formula	space group	system	method	remark	result
FeNbF6 (iron niobium fluoride)	Fm-3m, No. 225	(001)-plane biaxial strain: +0.5%	MVS	-	density of states within about 0.2 eV of the Fermi level 0.600 states/eV per atom; spin polarisation near the Fermi level -100 %; largest spin moment on one atom 3.802 μB
ordered LaIn0.5Ga0.5	P4/mmm, No. 123	-	SCAN+rVV10	-	density of states within about 0.2 eV of the Fermi level 0.535 states/eV per atom; mean Fermi velocity 3.857 10⁵ m/s
La2Co2AlSi (lanthanum cobalt aluminum silicide)	P4mm, No. 99	-	DFT (LDA)	-	density of states within about 0.2 eV of the Fermi level 0.722 states/eV per atom
Pd5Mn	Cmmm	-	DFT (r2SCAN)	-	density of states within about 0.2 eV of the Fermi level 0.738 states/eV per atom; spin polarisation near the Fermi level -26.92 %; largest spin moment on one atom 4.268 μB
RuPd2NiGe2 (ruthenium palladium nickel germanide)	P-4m2, No. 115	-	MS2	-	density of states within about 0.2 eV of the Fermi level 0.719 states/eV per atom
V2Ru intermetallic	P-3m1, No. 164	-	r²SCAN+rVV10	-	density of states within about 0.2 eV of the Fermi level 0.504 states/eV per atom
Ti2Co intermetallic	I4/mmm, No. 139	-	hybrid DFT (HSE06)	-	density of states within about 0.2 eV of the Fermi level 0.550 states/eV per atom; spin polarisation near the Fermi level 13.94 %; largest spin moment on one atom 1.659 μB
tin telluride	P42/mmc, No. 131	-	hybrid DFT (HSE06)	-	density of states within about 0.2 eV of the Fermi level 0.432 states/eV per atom
Ga2S3	R-3c	on the lattice of Sc2S3	AM05	-	density of states within about 0.2 eV of the Fermi level 0.132 states/eV per atom
Ti2Mo2N3 (titanium molybdenum nitride)	I4/mmm, No. 139	-	hybrid DFT (HSE06)	-	density of states within about 0.2 eV of the Fermi level 0.295 states/eV per atom; shear modulus (Hill average) 192.8 GPa; Young's modulus (Hill average) 482.0 GPa; elastic constant C11 682.3 GPa; elastic constant C12 115.6 GPa; elastic constant C13 154.2 GPa
GaB4P4Sb	Imm2, No. 44	-	SCAN	-	density of states within about 0.2 eV of the Fermi level 0.019 states/eV per atom
SrAuBi intermetallic	I41md, No. 109	-	hybrid DFT (HSE06)	-	density of states within about 0.2 eV of the Fermi level 0.247 states/eV per atom
NiAs-type titanium monosulfide	-	(10-10)-plane biaxial strain: -1.6%	DFT (LDA)	doubtful: the average over energy may be far from the value at the Fermi level itself, and can even change the other way	density of states within about 0.2 eV of the Fermi level 0.573 states/eV per atom
fcc Ir	Fm-3m	+0.8% uniaxial strain along [110]	hybrid DFT (HSE06)	-	density of states within about 0.2 eV of the Fermi level 0.725 states/eV per atom; mean Fermi velocity 9.502 10⁵ m/s
TaPd intermetallic	P4/mmm, No. 123	-	BEEF-vdW	-	density of states within about 0.2 eV of the Fermi level 0.796 states/eV per atom; mean Fermi velocity 4.870 10⁵ m/s; shear modulus (Hill average) 71.34 GPa; Young's modulus (Hill average) 191.0 GPa; elastic constant C11 364.6 GPa; elastic constant C12 91.82 GPa
RuIn2	Fddd	-	DFT-PBEsol	-	density of states within about 0.2 eV of the Fermi level 0.128 states/eV per atom; shear modulus (Hill average) 54.23 GPa; Young's modulus (Hill average) 143.3 GPa; Poisson's ratio (Hill average) 0.321; longitudinal speed of sound in a polycrystal 4.500 km/s; transverse speed of sound in a polycrystal 2.308 km/s
NbWGe2Si2	P4mm, No. 99	-	MS-PBEl	-	density of states within about 0.2 eV of the Fermi level 0.255 states/eV per atom
BaRh3Ge2 (barium rhodium germanide)	P6/mmm, No. 191	-	r²SCAN+SOC	doubtful: the k-mesh, or the interpolation on it, may be too coarse	density of states within about 0.2 eV of the Fermi level 0.265 states/eV per atom
HfIrCu4 intermetallic	F-43m, No. 216	-	hybrid DFT (HSE06)	-	density of states within about 0.2 eV of the Fermi level 0.620 states/eV per atom
Ba2As	I4/mmm	+3% biaxial strain in the (100) plane	DFT (LDA)	-	density of states within about 0.2 eV of the Fermi level 0.652 states/eV per atom
BaNiSnGe2 (barium nickel tin germanide)	I4mm, No. 107	-	hybrid DFT (HSE06)	-	density of states within about 0.2 eV of the Fermi level 0.325 states/eV per atom
Ti2Co3Al	P4/mmm	-	DFT-PBEsol	-	density of states within about 0.2 eV of the Fermi level 0.731 states/eV per atom; spin polarisation near the Fermi level 34.11 %; shear modulus (Hill average) 80.17 GPa; Young's modulus (Hill average) 209.5 GPa; elastic constant C11 259.9 GPa; elastic constant C12 140.2 GPa
Ca2Pd3Ga intermetallic	R-3m, No. 166	-	hybrid DFT (HSE06)	-	density of states within about 0.2 eV of the Fermi level 0.348 states/eV per atom; shear modulus (Hill average) 35.34 GPa; Young's modulus (Hill average) 93.39 GPa; elastic constant C11 145.8 GPa; elastic constant C12 49.95 GPa; elastic constant C13 56.57 GPa
ZnTl2 intermetallic	I4/mcm, No. 140	-	hybrid DFT (HSE06)	-	density of states within about 0.2 eV of the Fermi level 0.367 states/eV per atom
TiNi5 intermetallic	Cmmm, No. 65	-	BLYP	-	density of states within about 0.2 eV of the Fermi level 1.108 states/eV per atom
YPtAuAg intermetallic	I-4m2, No. 119	uniaxial ε_[001] = +1%, ε_⊥ = 0	MS-PBEl	-	density of states within about 0.2 eV of the Fermi level 0.360 states/eV per atom; mean Fermi velocity 5.898 10⁵ m/s; energy relative to the unstrained cell 1.078 meV/atom; uniaxial stress, positive in tension 1.957 GPa
NbW3Mo2C3 (niobium tungsten molybdenum carbide)	P3m1, No. 156	-	DFT (LDA)	-	density of states within about 0.2 eV of the Fermi level 0.466 states/eV per atom
Cu2Ag5 intermetallic	C2/m, No. 12	-	DFT-PBEsol	-	density of states within about 0.2 eV of the Fermi level 0.279 states/eV per atom; shear modulus (Hill average) 32.77 GPa; Young's modulus (Hill average) 90.64 GPa; Poisson's ratio (Hill average) 0.383; longitudinal speed of sound in a polycrystal 4.078 km/s; transverse speed of sound in a polycrystal 1.776 km/s
OsPdAs (osmium palladium arsenide)	F-43m, No. 216	-	r²SCAN-L	-	density of states within about 0.2 eV of the Fermi level 0.448 states/eV per atom; mean Fermi velocity 6.954 10⁵ m/s
SrCu2Zn intermetallic	R-3m, No. 166	-	WC	-	density of states within about 0.2 eV of the Fermi level 0.453 states/eV per atom; mean Fermi velocity 7.143 10⁵ m/s
VFeSb (vanadium iron antimonide)	P63/mmc, No. 194	uniaxial ε_[1-100] = +3%, ε_⊥ = 0	optB86b-vdW	-	density of states within about 0.2 eV of the Fermi level 1.431 states/eV per atom
YPd4Ag	F-43m	-	MS2	-	density of states within about 0.2 eV of the Fermi level 0.724 states/eV per atom